DFT results

Sn$_2$Pt$_2$Se$_5$S$_3$, 2D sheet / PBE / hole conductivity effective mass (directional harmonic mean): 0.378 m0